{"compound": "monoclinic Pb6Sn2Te3S5", "space_group": "Cm, monoclinic", "method": "PBEsol", "remark": "doubtful: the cell and its end members may not have kept one structure", "mixing energy relative to Pb3SnS4 and Pb3SnTe4 in the R-3m structure [meV atom⁻¹]": 48.50}